Computed values

[RPBE//rev-vdW-DF2] conversion of adsorbed CH3OH to adsorbed CH3O plus adsorbed hydrogen on Ru(10-15) covered beforehand by 1.2 DMPD per nm², 1.69 nm² cell, dmpd: 2,4-dimethylpentadienyl (remark: the clean surface's cell may differ in width): energy of the transition state less that on the clean surface, both relative to the gas = 0.13 eV
[optB88-vdW//rev-vdW-DF2] Rh(acac)(CO)2* = Rh(acac)(CO)* + CO* on Al-covered Rh(111), 11.4 Al per nm², 1.57 nm² cell, acac: acetylacetonate (remark: the same calculation in rev-vdW-DF2 missed its lab check on clean surfaces' barriers; the layer has a lower arrangement that the search missed; the surface itself rearranges; the search may have missed a lower arrangement of the layer; it binds differently on the clean surface): energy of the transition state less that on the clean surface, both relative to the gas = -0.60 eV
[r2SCAN+rVV10//rev-vdW-DF2] reaction Ir(MeCp)(cod)* + O* → Ir(cyclo[C(CH2)CHCHCHCH])(cod)* + OH* on Ir(211) precovered with 7.7 O per nm², 1.82 nm² cell, cod: 1,5-cyclooctadiene (remark: the same calculation in rev-vdW-DF2 missed its lab check on clean surfaces' barriers; it binds differently on the clean surface; the clean surface's cell may differ in width): energy of the transition state less that on the clean surface, both relative to the gas = 3.35 eV